compound; symmetry; case; method; remark; surface energy [J/m²]
LaIrGe3; I4mm; (100) surface; r2SCAN+rVV10; -; 1.27
PaRu3B; Pm-3m; (110) surface; DFT (r2SCAN); -; 2.66
ThCr2Si2-type BaCo2As2; I4/mmm; (001) surface, no spin; DFT (r2SCAN); -; 0.68
tetragonal ZrHfSe; P4/nmm, tetragonal; (0 0 1)-oriented surface; r2SCAN+rVV10; -; 0.41
BaSn; Cmcm; (010) surface; DFT (r2SCAN); -; 0.30
HoCuSi; P63/mmc; (10-13) surface; DFT (r2SCAN); -; 1.55
tetragonal CuXeI; P4/nmm, tetragonal; (1 0 3)-oriented surface; r2SCAN+D4; -; 0.09
tetragonal CuNb4SiSb2; I4/mcm, tetragonal; (1 0 0)-oriented surface; DFT (r2SCAN); -; 1.28
rhombohedral Mg3TeO6; R-3, rhombohedral; (21-34)-oriented surface; DFT (r2SCAN); -; 1.51
tetragonal CuCaN; P42/mmc, tetragonal; (1 0 1)-oriented surface; DFT (r2SCAN); -; 1.26
Ba3OTe; Pnma; (100) surface; r2SCAN+rVV10; -; 0.32
cubic ScNa3F6; Fm-3m, cubic; (1 1 1)-oriented surface, alternate slab termination; DFT (r2SCAN); perhaps lowered by a distortion; 0.76
CeHfRe4; P-3m1; (0001) surface; DFT (PBE); -; 1.95
orthorhombic Be2MgO3; Cmc21, orthorhombic; (0 1 0)-oriented surface; DFT (r2SCAN); -; 1.38
cubic AlBeIr2; Fm-3m, cubic; (1 1 0)-oriented surface; DFT (r2SCAN); -; 2.66
paralaurionite (PbOHCl); -; (1 0 0)-oriented surface; r2SCAN+rVV10; -; 0.33